Simulation summary

DFT-PBEsol gives SrMnO3 (space group R-3c) (remark: not the ground state) a density of states within about 0.2 eV of the Fermi level of 0.197 states/eV per atom, a spin polarisation near the Fermi level of 99.64 %, a shear modulus (Hill average) of 71.95 GPa, a Young's modulus (Hill average) of 191.2 GPa, an elastic constant C11 of 285.8 GPa and an elastic constant C12 of 165.4 GPa.

r2SCAN+SOC predicts that TaCo4Ge5 (space group P4/mmm, no. 123) has a density of states within about 0.2 eV of the Fermi level of 0.372 states/eV per atom, a largest spin moment on one atom of 0.999 μB and a largest orbital moment on one atom, in size of 0.041 μB.